crystal; symmetry; case; method; remark; result
NbMoSe3S; P3m1; +3% biaxial strain in the (0001) plane, other dimensions held; r2SCAN+rVV10; doubtful: it includes the strain energy of another functional's geometry; energy relative to the unstrained cell 0.841 meV/atom
CdHgSe2; P3m1; biaxially strained by -4.5% in the (11-20) plane; Stillinger-Weber (force field); -; "energy relative to the unstrained cell 33.81 meV/atom; mean in-plane stress, positive in tension -4.369 GPa"
hexagonal ZnS; -; -2.4% biaxial (0001) strain at constant perpendicular cell length; PET-OMat-S (machine-learned potential); -; "energy relative to the unstrained cell 12.71 meV/atom; mean in-plane stress, positive in tension -4.399 GPa"
NiTeSe; P3m1; +2% [0001] uniaxial strain, lateral dimensions fixed; PET-OMat-S (machine-learned potential); -; "energy relative to the unstrained cell 1.589 meV/atom; uniaxial stress, positive in tension 1.179 GPa"
ZnGeAs2; R3m; shear strain of +3.6% between the [1-100] and [0001] directions; PET-OMAD-S (machine-learned potential); -; "energy relative to the unstrained cell 2.288 meV/atom; shear stress 0.902 GPa"
Ga2Al2P3As; Cm; +0.5% axial strain in the [001] direction; GFN1-xTB (tight binding); -; "energy relative to the unstrained cell 0.175 meV/atom; uniaxial stress, positive in tension 0.497 GPa"
SiGe; P-3m1; +2.4% biaxial (11-20) strain at constant perpendicular cell length; BLYP; -; "energy relative to the unstrained cell 11.80 meV/atom; mean in-plane stress, positive in tension 3.253 GPa"
InGaO3; R32; +2.4% biaxial (0001) strain at constant perpendicular cell length; PET-OMat-S (machine-learned potential); -; "energy relative to the unstrained cell 17.00 meV/atom; mean in-plane stress, positive in tension 9.206 GPa"
SnGeSSe; Pm; biaxially strained by +3% in the (001) plane; r2SCAN+rVV10; -; "energy relative to the unstrained cell 10.67 meV/atom; mean in-plane stress, positive in tension 2.162 GPa"
InGa3O6; Cm; +1.5% biaxial (001) strain at constant perpendicular cell length; GGA-PBE; -; "energy relative to the unstrained cell 4.954 meV/atom; mean in-plane stress, positive in tension 4.681 GPa"
NaSb; P21/c; +1.5% axial strain in the [100] direction; PET-OMat-S (machine-learned potential); -; "energy relative to the unstrained cell 0.334 meV/atom; uniaxial stress, positive in tension 0.137 GPa"
RuNiSnSi; Pmn21; +2.4% biaxial (100) strain at constant perpendicular cell length; GGA-PBE; doubtful; energy relative to the unstrained cell 15.52 meV/atom